DFT results

Q: What does PBEsol give for TaW2Mo (Pm)?
A: The lowest optical phonon at the zone centre (negative if imaginary) is 145.8 cm⁻¹, the electron-phonon coupling constant λ is 0.176 and the electrons' mean free path at 300 K is 26.12 nm.

Q: What does r2SCAN give for CaGa2O4 (P21/m) (on the lattice of CaAl2O4)?
A: The lowest optical phonon at the zone centre (negative if imaginary) is 150.4 cm⁻¹, the mean electronic relative permittivity is 3.553 and the long-wavelength refractive index (mean over directions) is 1.885.
In the lab, unstrained CaGa2O4 (phase not stated) shows a refractive index of 1.778 (at 589 nm, greatest principal value).

Task: estimate the r2SCAN result for Cu2Ag3 (C2/m).
Answer: lowest optical phonon at the zone centre (negative if imaginary) 89.57 cm⁻¹

Task: estimate the EAM (force field) result for TiPtNi2 (Cmcm).
Answer: lowest optical phonon at the zone centre (negative if imaginary) 49.96 cm⁻¹

Task: estimate the rVV10 result for WMo2S2Se4 (Cm).
Answer: lowest optical phonon at the zone centre (negative if imaginary) 89.41 cm⁻¹

Q: What does HSE06 give for TiTaCoAl5 (P4/mmm) (remark: not the ground state)?
A: The lowest optical phonon at the zone centre (negative if imaginary) is 137.8 cm⁻¹.

Q: What does CHGNet 0.3.0+D3(BJ) (machine-learned potential) give for As2SSe2 (R-3m)?
A: The lowest optical phonon at the zone centre (negative if imaginary) is -119.3 cm⁻¹.

Task: estimate the r2SCAN result for scheelite-type ZrSiO4.
Answer: lowest optical phonon at the zone centre (negative if imaginary) 200.0 cm⁻¹, mean electronic relative permittivity 4.227, long-wavelength refractive index (mean over directions) 2.056 and birefringence (extraordinary less ordinary index) -0.011
When ZrSiO4 (phase not stated) is measured, the electronic permittivity is 3.8 (from refractive index squared). When ZrSiO4 (zircon) is measured, the refractive index is 1.923 (at 589 nm, birefringent). When ZrSiO4 (zircon, I41/amd) is measured, the size of the birefringence is 0.062 (single crystal).

Q: What does PBEsol give for Ag2GaAlO4 (P-3m1)?
A: The lowest optical phonon at the zone centre (negative if imaginary) is 40.89 cm⁻¹, the mean lattice thermal conductivity at 300 K is 27.11 W/(m K), the lattice thermal conductivity across the c axis at 300 K is 27.46 W/(m K), the lattice thermal conductivity along the c axis at 300 K is 26.40 W/(m K) and the mean lattice thermal conductivity at 300 K with a single isotope of each element is 27.51 W/(m K).

Q: What does r2SCAN give for BaCaCdSb2 (Cmc2_1)?
A: The lowest optical phonon at the zone centre (negative if imaginary) is 51.21 cm⁻¹, the mean lattice thermal conductivity at 300 K is 1.516 W/(m K) and the mean lattice thermal conductivity at 300 K with a single isotope of each element is 1.527 W/(m K).

Task: estimate the r2SCAN result for SrLiZn (P4/nmm) (cell parameters taken from SrMgZn).
Answer: lowest optical phonon at the zone centre (negative if imaginary) 65.06 cm⁻¹

Task: estimate the PBEsol result for KNa2BiBr6 (R3) (+1.6% biaxial strain in the (0001) plane).
Answer: lowest optical phonon at the zone centre (negative if imaginary) 41.75 cm⁻¹

Q: What does PBEsol give for Ag5In (C2/m)?
A: The lowest optical phonon at the zone centre (negative if imaginary) is 62.74 cm⁻¹.

Q: What does HSE06 give for HfRu2Si2 (I4/mmm)?
A: The lowest optical phonon at the zone centre (negative if imaginary) is 96.01 cm⁻¹.

Q: What does PBEsol give for Au2CdSiSe4 (I-42m)?
A: The lowest optical phonon at the zone centre (negative if imaginary) is -25.60 cm⁻¹.

Q: What does LDA give for SrRu2O6 (P-31m)?
A: The lowest optical phonon at the zone centre (negative if imaginary) is 103.8 cm⁻¹.

Q: What does HSE06 give for HfPtNiZn (F-43m) (+1% equibiaxial strain in (111))?
A: The lowest optical phonon at the zone centre (negative if imaginary) is 92.02 cm⁻¹.

Q: What does HISS give for Sr3NbSn2O9 (P-3m1) (remark: doubtful: the run may have ended in a false, metastable or unconverged electronic or spin state)?
A: The lowest optical phonon at the zone centre (negative if imaginary) is -758.1 cm⁻¹.

Q: What does PET-MAD-S 1.6 (machine-learned potential) give for GaAsSSe3 (P1)?
A: The lowest optical phonon at the zone centre (negative if imaginary) is 54.37 cm⁻¹.

Q: What does HSE06 give for CsK2RbAu2P2 (Pm) ((001) biaxial strain, ε∥ = +2%, ε⊥ = 0)?
A: The lowest optical phonon at the zone centre (negative if imaginary) is 25.01 cm⁻¹.

Q: What does r2SCAN give for Cs3RbAu2Sb2 (Pm)?
A: The lowest optical phonon at the zone centre (negative if imaginary) is 22.53 cm⁻¹, the mean electronic relative permittivity is 6.405 and the long-wavelength refractive index (mean over directions) is 2.531.

Q: What does r2SCAN give for HfIrCu (Cmcm)?
A: The lowest optical phonon at the zone centre (negative if imaginary) is 86.44 cm⁻¹.

Task: estimate the MACE-MPA-0 (machine-learned potential) result for MgCdHg2S4 (Cm).
Answer: lowest optical phonon at the zone centre (negative if imaginary) 27.94 cm⁻¹

Task: estimate the Stillinger-Weber (force field) result for Hg3Zn5S5Se3 (P3m1) (+1.2% equibiaxial strain in (0001)).
Answer: lowest optical phonon at the zone centre (negative if imaginary) 23.78 cm⁻¹